Relaxed structures from a DFT study of interstitial Na at the Cd core of the Frank partial of interstitial type in CdTe (F-43m)

They can include metastable forms and reference structures, such as a clean host or a free molecule. Learned potentials proposed many of the starting structures, and made any amorphous part.

The defect in the dipole's cell (Cd312NaTe312, charge +3), relaxed in r2SCAN:
625
Lattice="24.1519 -24.6526 0.0031 23.9229 24.6526 -0.1369 0 0 18.5481" pbc="T T T"
Te 33.389 -8.461 -0.051
Cd 36.161 -7.938 -0.062
Te 36.115 -4.98 -0.059
Te 28.089 -4.269 -0.052
Cd 30.811 -3.451 -0.058
Cd 36.64 -1.372 -0.07
Te 22.628 -0.448 -0.056
Cd 25.339 0.464 -0.068
Na 38.663 2.898 -0.117
Te 25.305 3.315 -0.073
Te 33.489 3.308 -0.084
Cd 28.006 4.25 -0.088
Cd 35.735 5.046 -0.078
Te 41.342 5.056 -0.125
Te 19.868 7.138 -0.071
Te 28.046 7.098 -0.099
Te 35.982 7.864 -0.108
Cd 22.587 8.013 -0.086
Cd 38.502 9.302 -0.124
Te 14.644 11.648 -0.069
Cd 17.422 12.185 -0.08
Te 27.935 -15.605 -0.03
Cd 30.628 -14.749 -0.028
Te 14.685 -12.524 0.016
Te 30.647 -11.927 -0.037
Te 22.632 -11.834 -0.029
Cd 33.416 -11.331 -0.039
Cd 17.257 -11.247 -0.008
Cd 25.302 -10.858 -0.037
Te 17.363 -8.408 -0.009
Cd 12.061 -8.155 0.02
Te 25.337 -8.016 -0.041
Cd 19.94 -7.159 -0.029
Cd 28.035 -7.125 -0.047
Te 12.233 -5.333 0.048
Cd 6.774 -5.096 0.013
Te 19.971 -4.301 -0.03
Cd 22.64 -3.305 -0.045
Te 6.719 -2.279 0
Te 30.806 -0.557 -0.037
Cd 17.06 0.315 -0.04
Te 17.02 3.327 0.011
Cd 19.743 4.255 -0.048
Te 11.862 8.567 0.018
Cd 14.7 8.77 -0.043
Cd 11.826 5.808 0.294
Te 8.083 1.563 2.006
Cd 13.677 -1.021 2.087
Te 37.443 -9.052 2.241
Te 40.251 -5.814 2.222
Cd 43.01 -5.169 2.201
Te 16.012 -4.673 2.234
Te 43.101 -2.345 2.193
Cd 8.068 -1.234 2.226
Te 40.285 1.422 2.173
Cd 5.384 2.399 2.175
Cd 45.591 2.409 2.18
Te 29.414 3.319 2.244
Te 12.861 4.114 2.229
Cd 32.073 4.336 2.215
Cd 39.95 5.811 2.234
Te 23.962 7.081 2.234
Te 32.094 7.213 2.206
Cd 26.656 8.029 2.217
Cd 18.593 8.214 2.248
Cd 34.538 8.724 2.17
Te 26.733 10.873 2.207
Te 18.649 11.076 2.237
Te 34.689 11.55 2.181
Cd 21.378 11.86 2.222
Cd 29.391 11.91 2.193
Cd 13.347 12.718 2.247
Te 21.42 14.7 2.202
Te 29.464 14.757 2.186
Cd 24.114 15.595 2.198
Cd 16.103 16.006 2.228
Cd 32.049 15.97 2.178
Te 24.12 18.429 2.18
Cd 26.775 19.415 2.181
Cd 24.138 23.215 2.164
Te 24.266 -23.265 2.278
Te 21.39 -19.446 2.296
Te 29.2 -19.442 2.271
Cd 24.028 -18.416 2.291
Te 16.009 -16.053 2.331
Te 31.926 -15.745 2.278
Te 23.965 -15.595 2.291
Cd 18.626 -14.89 2.311
Cd 26.628 -14.63 2.282
Te 34.693 -12.347 2.301
Te 18.657 -12.067 2.306
Te 26.639 -11.8 2.283
Cd 13.295 -11.732 2.338
Cd 21.274 -10.922 2.29
Cd 29.339 -10.934 2.279
Te 21.313 -8.079 2.287
Te 29.374 -8.091 2.272
Cd 15.951 -7.526 2.277
Cd 32.122 -7.377 2.268
Cd 23.98 -7.083 2.279
Te 8.234 -5.856 2.302
Te 32.151 -4.489 2.252
Te 24.026 -4.233 2.271
Cd 34.905 -3.824 2.302
Cd 18.567 -3.391 2.29
Cd 26.721 -3.32 2.266
Te 2.849 -2.402 2.32
Cd 40.509 -1.359 2.33
Te 35.048 -0.832 2.277
Te 18.513 -0.507 2.285
Te 26.732 -0.463 2.264
Cd 21.211 0.475 2.261
Cd 29.421 0.467 2.263
Te 21.166 3.335 2.269
Cd 23.893 4.232 2.251
Te 37.373 4.484 2.267
Cd 15.648 4.588 2.254
Cd 7.698 6.098 2.275
Te 15.842 7.51 2.264
Te 13.434 -8.903 2.36
Cd 10.809 -4.59 2.359
Cd 10.54 9.475 2.368
Te 10.881 -1.754 2.451
Cd 37.876 2.077 3.697
Cd 41.742 2.31 4.433
Cd 11.781 5.468 4.441
Te 36.095 -5.131 4.548
Cd 38.917 -4.903 4.544
Te 38.971 -2.074 4.547
Cd 44.432 -1.44 4.503
Te 4.033 1.442 4.487
Te 44.35 1.372 4.474
Cd 8.972 2.365 4.538
Te 33.544 3.425 4.548
Te 41.416 5.082 4.504
Te 28.038 7.107 4.541
Te 35.946 8.008 4.512
Cd 30.693 8.15 4.521
Cd 38.511 9.319 4.521
Te 22.687 10.865 4.539
Te 30.763 11.007 4.515
Cd 25.377 11.8 4.528
Cd 33.289 12.359 4.498
Te 25.44 14.642 4.513
Te 17.385 14.986 4.542
Cd 28.1 15.647 4.506
Cd 20.135 15.679 4.525
Te 20.152 18.506 4.504
Te 28.12 18.485 4.49
Cd 22.841 19.396 4.505
Te 22.891 22.229 4.491
Cd 25.548 -22.239 4.564
Te 25.299 -19.418 4.603
Cd 20.121 -18.5 4.629
Cd 27.941 -18.443 4.593
Te 20.019 -15.701 4.627
Te 27.921 -15.623 4.595
Cd 30.608 -14.774 4.579
Cd 22.657 -14.642 4.614
Te 14.703 -12.511 4.646
Te 30.624 -11.951 4.595
Te 22.64 -11.816 4.611
Cd 33.384 -11.341 4.62
Cd 17.264 -11.214 4.616
Cd 25.312 -10.846 4.603
Te 9.509 -9.463 4.644
Te 33.353 -8.488 4.592
Te 17.347 -8.375 4.596
Te 25.346 -8.005 4.598
Cd 36.138 -8.033 4.568
Cd 19.939 -7.169 4.606
Cd 28.044 -7.112 4.59
Cd 6.811 -5.07 4.601
Te 19.979 -4.311 4.591
Te 28.104 -4.254 4.585
Cd 14.698 -3.92 4.625
Cd 30.839 -3.474 4.573
Cd 22.645 -3.304 4.588
Te 6.846 -2.241 4.569
Cd 4.165 -1.377 4.609
Te 30.85 -0.556 4.565
Te 22.628 -0.449 4.577
Cd 17.109 0.413 4.611
Cd 25.332 0.469 4.583
Te 25.306 3.318 4.573
Te 16.973 3.368 4.572
Cd 19.723 4.255 4.579
Cd 28.004 4.261 4.565
Te 8.973 5.171 4.599
Cd 35.836 5.206 4.574
Te 19.867 7.138 4.569
Cd 22.588 8.013 4.554
Te 11.841 8.317 4.619
Cd 14.648 8.731 4.566
Te 14.603 11.604 4.571
Cd 17.385 12.145 4.553
Cd 12.034 -8.096 4.674
Te 12.144 -5.267 4.749
Te 14.59 -1.064 4.676
Cd 33.423 0.563 4.671
Cd 36.816 -0.232 4.776
Te 11.717 1.77 4.936
Cd 11.551 -1.09 5.078
Te 40.262 -5.829 6.844
Cd 43.029 -5.194 6.832
Te 43.128 -2.379 6.809
Cd 40.519 -1.434 6.819
Te 34.837 -0.99 6.828
Te 7.684 1.399 6.806
Te 40.556 1.37 6.814
Cd 37.802 1.876 6.761
Cd 45.598 2.394 6.788
Cd 40.03 5.808 6.838
Te 32.087 7.235 6.845
Cd 34.518 8.762 6.829
Te 26.732 10.876 6.849
Te 34.678 11.583 6.828
Cd 29.39 11.912 6.837
Te 21.426 14.691 6.842
Te 29.457 14.757 6.83
Cd 24.12 15.592 6.833
Cd 32.034 15.986 6.825
Te 24.14 18.427 6.818
Cd 26.798 19.419 6.809
Cd 24.181 23.24 6.789
Te 24.305 -23.241 6.9
Te 21.406 -19.454 6.942
Te 29.203 -19.398 6.925
Cd 24.036 -18.424 6.926
Te 31.907 -15.709 6.911
Te 23.973 -15.602 6.929
Cd 18.629 -14.864 6.943
Cd 26.637 -14.645 6.922
Te 34.694 -12.401 6.914
Te 18.656 -12.041 6.936
Te 26.63 -11.815 6.921
Cd 29.33 -10.959 6.917
Cd 21.277 -10.911 6.932
Te 37.435 -9.073 6.893
Te 21.316 -8.068 6.926
Te 29.351 -8.115 6.911
Cd 15.981 -7.584 6.943
Cd 32.095 -7.413 6.915
Cd 23.984 -7.072 6.916
Te 16.097 -4.738 6.926
Te 32.119 -4.528 6.899
Te 24.03 -4.221 6.911
Cd 34.902 -4.036 6.879
Cd 18.612 -3.374 6.91
Cd 26.729 -3.31 6.906
Te 2.889 -2.395 6.915
Te 18.553 -0.498 6.91
Te 26.759 -0.453 6.899
Cd 21.237 0.482 6.899
Cd 29.461 0.459 6.897
Cd 5.084 2.446 6.892
Te 21.157 3.342 6.899
Te 29.434 3.316 6.876
Cd 23.883 4.237 6.889
Cd 32.084 4.361 6.874
Te 37.41 4.628 6.854
Cd 7.714 6.151 6.907
Te 23.963 7.085 6.874
Te 15.817 7.496 6.901
Cd 26.657 8.033 6.863
Cd 18.588 8.21 6.886
Cd 10.541 9.401 6.91
Te 18.642 11.068 6.872
Cd 21.376 11.851 6.857
Cd 13.341 12.706 6.897
Cd 16.094 15.992 6.859
Te 16.029 -16.046 6.966
Cd 13.295 -11.735 6.958
Te 13.444 -8.911 6.972
Te 8.173 -5.841 6.955
Cd 8.086 -1.413 6.958
Cd 15.908 4.541 6.963
Cd 10.702 -4.512 7.084
Te 12.982 4.729 7.096
Te 10.763 -1.744 7.599
Te 12.024 2.145 7.643
Cd 36.901 -0.182 8.727
Te 14.541 -0.901 8.817
Cd 9.23 2.525 8.808
Cd 38.908 -4.9 9.142
Te 38.983 -2.076 9.087
Cd 44.447 -1.437 9.111
Te 44.37 1.373 9.113
Te 41.424 5.047 9.146
Te 35.951 8.017 9.138
Cd 38.505 9.341 9.135
Te 28.089 18.471 9.143
Cd 22.851 19.406 9.133
Te 22.914 22.237 9.106
Cd 27.932 -18.433 9.248
Te 27.927 -15.615 9.247
Cd 30.618 -14.77 9.248
Cd 22.655 -14.65 9.247
Te 30.627 -11.949 9.239
Te 22.642 -11.821 9.247
Cd 33.395 -11.374 9.235
Cd 25.311 -10.845 9.239
Te 33.357 -8.51 9.226
Te 25.346 -8.003 9.234
Cd 36.136 -8.025 9.22
Cd 19.947 -7.152 9.247
Cd 28.044 -7.108 9.229
Te 36.087 -5.121 9.223
Te 19.976 -4.294 9.245
Te 28.116 -4.249 9.221
Cd 14.672 -3.742 9.156
Cd 30.847 -3.445 9.221
Cd 22.646 -3.299 9.233
Te 30.895 -0.537 9.205
Te 22.637 -0.442 9.224
Cd 17.058 0.318 9.237
Cd 25.349 0.47 9.224
Cd 33.515 0.533 9.235
Te 3.941 1.427 9.241
Cd 41.744 2.262 9.224
Te 25.309 3.319 9.205
Te 33.572 3.419 9.164
Cd 19.74 4.257 9.229
Cd 28.012 4.251 9.197
Cd 35.879 5.208 9.191
Te 9.053 5.265 9.216
Te 19.867 7.139 9.205
Te 28.041 7.1 9.181
Cd 22.586 8.015 9.192
Cd 30.693 8.152 9.17
Cd 14.697 8.763 9.234
Te 22.681 10.865 9.18
Te 30.763 11.009 9.159
Te 14.639 11.639 9.214
Cd 25.371 11.798 9.169
Cd 17.418 12.172 9.195
Cd 33.287 12.365 9.157
Te 25.429 14.638 9.158
Te 17.398 15.009 9.178
Cd 28.089 15.636 9.151
Cd 20.15 15.69 9.163
Te 20.162 18.514 9.15
Cd 25.466 -22.228 9.268
Te 25.291 -19.407 9.253
Cd 20.114 -18.509 9.265
Te 20.017 -15.707 9.255
Te 14.693 -12.491 9.284
Cd 17.268 -11.232 9.265
Te 9.51 -9.46 9.282
Te 17.369 -8.394 9.264
Cd 12.059 -8.143 9.301
Te 12.23 -5.322 9.326
Cd 6.779 -5.102 9.293
Te 6.726 -2.283 9.28
Cd 4.069 -1.391 9.272
Te 17.018 3.33 9.286
Te 11.858 8.559 9.292
Cd 11.822 5.8 9.567
Cd 37.858 2.058 9.995
Te 8.088 1.562 11.285
Te 43.117 -2.359 11.413
Cd 40.51 -1.419 11.371
Cd 13.675 -1.022 11.365
Te 35.036 -0.83 11.42
Te 40.259 1.372 11.437
Te 37.411 4.441 11.43
Cd 39.937 5.792 11.408
Cd 24.14 23.221 11.448
Te 37.436 -9.059 11.542
Te 29.374 -8.085 11.546
Cd 32.122 -7.37 11.535
Te 40.242 -5.812 11.466
Cd 43.006 -5.175 11.461
Te 16.014 -4.671 11.508
Te 32.168 -4.478 11.532
Te 24.04 -4.225 11.544
Cd 34.943 -3.866 11.532
Cd 26.736 -3.31 11.54
Cd 8.069 -1.235 11.507
Te 26.784 -0.454 11.534
Cd 29.496 0.449 11.542
Cd 21.212 0.477 11.537
Cd 5.389 2.397 11.457
Cd 45.533 2.396 11.463
Te 21.166 3.337 11.544
Te 29.443 3.309 11.507
Te 12.86 4.112 11.506
Cd 23.893 4.234 11.528
Cd 32.099 4.345 11.478
Cd 15.647 4.589 11.53
Te 5.049 5.208 11.55
Te 23.962 7.083 11.511
Te 32.101 7.222 11.48
Te 15.84 7.51 11.542
Cd 26.656 8.03 11.5
Cd 18.592 8.214 11.525
Cd 34.54 8.743 11.472
Te 26.734 10.874 11.487
Te 18.649 11.075 11.515
Te 34.687 11.568 11.476
Cd 21.378 11.858 11.501
Cd 29.392 11.911 11.482
Cd 13.345 12.716 11.534
Te 21.422 14.697 11.488
Te 29.464 14.758 11.47
Cd 24.114 15.599 11.476
Cd 16.095 16.01 11.491
Cd 32.05 15.97 11.477
Te 24.119 18.433 11.464
Cd 26.774 19.417 11.46
Te 24.224 -23.261 11.573
Te 21.401 -19.448 11.588
Cd 24.032 -18.415 11.576
Te 16.017 -16.061 11.575
Te 31.925 -15.749 11.555
Te 23.968 -15.594 11.57
Cd 18.625 -14.89 11.574
Cd 26.629 -14.626 11.559
Te 34.69 -12.355 11.578
Te 18.663 -12.064 11.577
Te 26.64 -11.796 11.559
Cd 13.297 -11.726 11.61
Cd 21.277 -10.918 11.565
Cd 29.34 -10.929 11.554
Te 13.435 -8.898 11.637
Te 21.321 -8.074 11.561
Cd 15.953 -7.524 11.552
Cd 23.988 -7.076 11.555
Te 8.234 -5.856 11.589
Cd 10.808 -4.591 11.642
Cd 18.568 -3.389 11.564
Te 2.849 -2.4 11.603
Te 18.515 -0.505 11.559
Cd 7.699 6.094 11.551
Cd 10.539 9.468 11.644
Te 10.881 -1.754 11.735
Cd 37.121 0.027 13.252
Te 39.005 -2.077 13.665
Cd 44.387 -1.427 13.748
Cd 33.591 0.459 13.658
Te 44.207 1.384 13.738
Cd 35.819 5.076 13.732
Te 41.365 5.102 13.745
Cd 11.786 5.474 13.717
Te 35.987 7.9 13.747
Cd 25.54 -22.237 13.836
Cd 36.131 -7.967 13.849
Cd 38.901 -4.894 13.782
Cd 30.846 -3.443 13.848
Te 6.839 -2.237 13.85
Te 22.642 -0.447 13.845
Cd 25.351 0.466 13.843
Te 4.025 1.445 13.764
Cd 41.572 2.324 13.79
Cd 8.986 2.368 13.813
Te 25.316 3.316 13.841
Te 16.973 3.367 13.847
Te 33.529 3.361 13.803
Cd 28.018 4.251 13.823
Te 19.867 7.138 13.845
Te 28.048 7.099 13.815
Cd 22.587 8.014 13.831
Cd 30.706 8.137 13.804
Cd 14.649 8.737 13.845
Cd 38.517 9.296 13.758
Te 22.686 10.866 13.818
Te 30.768 10.997 13.798
Cd 25.375 11.803 13.804
Cd 17.385 12.155 13.827
Cd 33.3 12.338 13.81
Te 25.437 14.644 13.791
Te 17.379 14.996 13.811
Cd 20.128 15.692 13.801
Cd 28.096 15.65 13.786
Te 20.134 18.52 13.782
Te 28.117 18.488 13.77
Cd 22.822 19.411 13.777
Te 22.852 22.245 13.76
Te 25.302 -19.416 13.889
Cd 20.085 -18.511 13.894
Cd 27.943 -18.438 13.872
Te 20.008 -15.708 13.898
Te 27.923 -15.618 13.872
Cd 30.61 -14.765 13.853
Cd 22.646 -14.646 13.887
Te 14.705 -12.53 13.912
Te 30.629 -11.942 13.869
Te 22.639 -11.818 13.887
Cd 33.389 -11.324 13.89
Cd 17.261 -11.221 13.883
Cd 25.311 -10.845 13.879
Te 9.514 -9.481 13.936
Te 33.356 -8.471 13.862
Te 17.348 -8.381 13.868
Te 25.351 -8.003 13.874
Cd 19.939 -7.17 13.879
Cd 28.05 -7.107 13.869
Cd 6.806 -5.065 13.882
Te 36.071 -5.059 13.869
Te 19.982 -4.312 13.863
Te 28.115 -4.249 13.858
Cd 14.699 -3.926 13.901
Cd 22.649 -3.303 13.858
Cd 4.157 -1.374 13.894
Te 30.933 -0.539 13.854
Cd 17.109 0.412 13.886
Cd 19.723 4.255 13.854
Te 8.978 5.173 13.875
Te 11.844 8.322 13.897
Te 14.604 11.61 13.857
Cd 12.036 -8.106 13.957
Te 12.147 -5.276 14.027
Te 14.593 -1.07 13.953
Te 11.729 1.771 14.217
Cd 11.558 -1.088 14.361
Cd 37.688 2.089 14.812
Cd 40.486 -1.329 15.899
Cd 45.555 2.374 16.004
Te 40.237 -5.812 16.101
Cd 42.994 -5.16 16.094
Te 43.075 -2.337 16.068
Te 7.693 1.402 16.078
Te 40.274 1.439 16.145
Te 29.428 3.305 16.144
Cd 32.09 4.317 16.137
Te 37.355 4.568 16.117
Cd 39.966 5.82 16.062
Te 23.966 7.081 16.146
Te 32.11 7.194 16.116
Cd 26.66 8.028 16.131
Cd 34.59 8.647 16.095
Te 26.731 10.871 16.122
Te 18.642 11.075 16.146
Te 34.711 11.486 16.105
Cd 21.374 11.861 16.132
Cd 29.388 11.906 16.111
Te 21.419 14.702 16.119
Te 29.456 14.753 16.105
Cd 24.113 15.6 16.105
Cd 16.093 16.009 16.128
Cd 32.03 15.986 16.103
Te 24.128 18.436 16.087
Cd 26.786 19.424 16.083
Cd 24.146 23.241 16.061
Te 24.27 -23.238 16.161
Te 21.373 -19.469 16.211
Te 29.213 -19.391 16.2
Cd 24.008 -18.43 16.198
Te 16.007 -16.041 16.236
Te 31.913 -15.697 16.185
Te 23.963 -15.607 16.202
Cd 18.619 -14.868 16.208
Cd 26.63 -14.646 16.196
Te 34.697 -12.383 16.188
Te 18.648 -12.047 16.21
Cd 13.301 -11.767 16.229
Te 26.635 -11.814 16.196
Cd 21.271 -10.916 16.205
Cd 29.334 -10.95 16.19
Te 37.43 -9.035 16.166
Te 13.449 -8.939 16.247
Te 21.312 -8.073 16.2
Te 29.367 -8.106 16.186
Cd 15.981 -7.596 16.216
Cd 32.11 -7.379 16.183
Cd 23.981 -7.076 16.189
Te 8.173 -5.843 16.23
Te 16.099 -4.749 16.2
Te 32.123 -4.499 16.177
Te 24.027 -4.225 16.182
Cd 34.866 -3.799 16.16
Cd 18.611 -3.378 16.181
Cd 26.725 -3.314 16.174
Te 2.86 -2.388 16.19
Cd 8.089 -1.41 16.233
Te 18.556 -0.502 16.18
Te 26.764 -0.458 16.163
Cd 29.475 0.448 16.158
Cd 21.239 0.48 16.163
Cd 5.096 2.454 16.157
Te 21.16 3.34 16.17
Cd 23.887 4.233 16.155
Cd 15.91 4.542 16.237
Cd 7.723 6.162 16.182
Te 15.82 7.498 16.175
Cd 18.589 8.215 16.161
Cd 10.546 9.417 16.186
Cd 13.34 12.736 16.174
Te 34.961 -0.832 16.252
Cd 10.704 -4.515 16.359
Te 12.986 4.735 16.373
Te 10.763 -1.748 16.878
Te 12.03 2.151 16.924
Te 14.543 -0.906 18.087
Cd 9.233 2.53 18.082
Cd 38.966 -4.863 18.44
Cd 14.673 -3.748 18.427
Te 39.274 -2.046 18.402
Cd 44.391 -1.468 18.397
Cd 33.472 0.35 18.437
Te 44.402 1.353 18.389
Cd 41.831 2.278 18.391
Cd 30.705 8.136 18.428
Te 30.768 10.995 18.425
Cd 25.369 11.797 18.438
Cd 33.3 12.336 18.4
Te 25.425 14.638 18.425
Te 17.395 15.024 18.449
Cd 28.084 15.637 18.42
Cd 20.144 15.716 18.435
Te 20.141 18.544 18.414
Te 28.085 18.472 18.41
Cd 22.84 19.408 18.405
Te 22.875 22.241 18.382
Cd 25.471 -22.22 18.509
Te 25.29 -19.401 18.516
Cd 20.083 -18.522 18.528
Cd 27.933 -18.423 18.517
Te 19.993 -15.721 18.528
Cd 22.637 -14.665 18.519
Te 9.517 -9.486 18.543
Cd 4.062 -1.388 18.537
Te 3.943 1.431 18.499
Te 9.058 5.271 18.491
Te 22.68 10.864 18.45
